Crystal	Space group	System	Theory	Near-Fermi-level density of states (DOS, window half-width ≈ 0.2 eV) [states/eV per atom]
TaZn7	Fm-3m	-	DFT-PBEsol	0.283
In2GaAs2Sb	P3m1	+1.6% uniaxial strain along [0001]	DFT (LDA)	0.073